DFT results

1. tetragonal ordered Ta$_{0.75}$Nb$_{0.25}$Cr$_{2}$ in #115: DFT (r2SCAN) enthalpy of formation 0.09 eV/atom
2. hexagonal Bi$_{2}$MgZr$_{6}$ in #189: DFT (r2SCAN) enthalpy of formation -0.23 eV/atom
3. tetragonal Cr$_{2}$RuV$_{3}$ in #123: hybrid DFT (HSE06) (remark: doubtful: it includes the strain energy of another functional's geometry) enthalpy of formation 0.02 eV/atom
4. tetragonal Hf$_{2}$PtSi$_{2}$ in #127: DFT (PBEsol) enthalpy of formation -1.01 eV/atom
5. tetragonal Ga$_{3}$Pd$_{2}$Sc$_{6}$Sn in #107: r²SCAN+D3(BJ) enthalpy of formation -0.75 eV/atom
6. rhombohedral AuNi$_{2}$Sb$_{2}$Sn$_{2}$ in #166: DFT (r2SCAN) enthalpy of formation -0.14 eV/atom
7. orthorhombic Ga$_{2}$NTa$_{4}$ in #55: DFT (r2SCAN) enthalpy of formation -0.54 eV/atom
8. Ni2Co8Pt in C2/m: MACE-MPA-0 (machine-learned potential) enthalpy of formation -0.01 eV/atom
9. tetragonal AgBr$_{5}$ClCs$_{2}$Cu in #107: DFT (r2SCAN) enthalpy of formation -1.24 eV/atom
10. trigonal MnO$_{6}$PdPt in #149: r²SCAN+rVV10 enthalpy of formation -1.03 eV/atom
11. monoclinic ordered Ga$_{0.5}$Al$_{0.5}$BP$_{2}$ in #8: hybrid DFT (HSE06) (remark: doubtful: it includes the strain energy of another functional's geometry) enthalpy of formation -0.36 eV/atom
12. Ba2Mg2BiSbH2 in P21/m: MS-PBEl enthalpy of formation -0.71 eV/atom
13. monoclinic Mg$_{4}$NiO$_{5}$ in #12: vdW-DF-cx (remark: doubtful: it includes the strain energy of another functional's geometry) enthalpy of formation -2.49 eV/atom
14. orthorhombic Co$_{6}$TaTi$_{5}$ in #65: DFT (r2SCAN) enthalpy of formation -0.39 eV/atom
15. trigonal AgPdS$_{4}$V$_{2}$ in #164: hybrid DFT (HSE06) (remark: doubtful: it includes the strain energy of another functional's geometry) enthalpy of formation -0.83 eV/atom
16. tetragonal ordered TiTa$_{0.75}$Nb$_{0.25}$Te in #107: MACE-MPA-0 (machine-learned potential) (remark: doubtful: it includes the strain energy of another functional's geometry) enthalpy of formation -0.44 eV/atom
17. cubic CuSc$_{5}$Se$_{8}$ in #216: DFT (PBEsol) enthalpy of formation -1.49 eV/atom
18. tetragonal BaFeP$_{2}$Rh in #119: DFT (PBEsol) enthalpy of formation -0.98 eV/atom
19. monoclinic N$_{6}$Zn in #5: DFT (PBEsol) enthalpy of formation 0.32 eV/atom; vs lab value: N6Zn (phase not stated): formation enthalpy 52 kcal/mol (298.15 K)
20. orthorhombic CaCl$_{8}$MgSr$_{2}$ in #71: DFT (r2SCAN) enthalpy of formation -2.58 eV/atom
21. Co6Al5Ga3 in Pm: DFT (r2SCAN) enthalpy of formation -0.33 eV/atom
22. orthorhombic ordered Ti$_{4}$Al$_{2.5}$Ga$_{0.5}$ in #71: vdW-DF2 (remark: doubtful: it includes the strain energy of another functional's geometry) enthalpy of formation -0.32 eV/atom
23. tetragonal N$_{3}$YZr$_{2}$ in #139: r²SCAN+D3(BJ) enthalpy of formation -2.01 eV/atom
24. tetragonal BiSbSrZn in #139: AM05 (remark: doubtful: it includes the strain energy of another functional's geometry) enthalpy of formation -0.52 eV/atom
25. rhombohedral ordered Cd$_{0.4}$Hg$_{0.2}$Zn$_{0.4}$Se in #160: DFT (PBEsol) enthalpy of formation -0.51 eV/atom
26. trigonal Ge$_{2}$Sn$_{2}$Sr in #164: PBEsol+D3(BJ) (remark: doubtful: it includes the strain energy of another functional's geometry) enthalpy of formation -0.33 eV/atom
27. tetragonal AlCuNi$_{2}$Te$_{4}$ in #82: PET-OMat-S (machine-learned potential) enthalpy of formation -0.17 eV/atom
28. hexagonal AgCu$_{3}$Pd$_{6}$Sr$_{2}$ in #187: BEEF-vdW enthalpy of formation -0.38 eV/atom
29. orthorhombic Au$_{2}$Cu$_{2}$LiZr in #44: MS0 enthalpy of formation -0.36 eV/atom
30. orthorhombic ordered Hf$_{0.5}$Zr$_{0.5}$Zn$_{2}$ in #71: hybrid DFT (HSE06) (remark: doubtful: it includes the strain energy of another functional's geometry) enthalpy of formation -0.26 eV/atom
31. rhombohedral GeRhTe$_{3}$ in #148, 2D form, number of layers: 1: rVV10 enthalpy of formation -0.11 eV/atom
32. tetragonal NiPd$_{4}$ in #139: SevenNet-0 (machine-learned potential) enthalpy of formation 0.01 eV/atom